Computed values

SOGGA predicts that tetragonal Ga4Mn2Sc (I4/mmm) has an electronic DOS in a window of about ±0.2 eV centered on the Fermi energy of 0.625 states/eV per atom, a spin polarization near the Fermi level of -3.65 % and a largest on-site spin moment of 2.469 μB.
DFT-LDA gives cubic CoMoSi (110) (F-43m) (film 5.8 angstroms in thickness) an electronic DOS in a window of about ±0.2 eV centered on the Fermi energy of 0.632 states/eV per atom and a largest on-site spin moment of 0.002 μB.
HSEsol gives the (010) surface of TiAu9 (C2/m) (8.0 Å film) an electronic DOS in a window of about ±0.2 eV centered on the Fermi energy of 0.432 states/eV per atom.
r2SCAN meta-GGA gives cubic GaAgAuSc (110) (F-43m) (film 4.6 angstroms in thickness) an electronic DOS in a window of about ±0.2 eV centered on the Fermi energy of 0.474 states/eV per atom.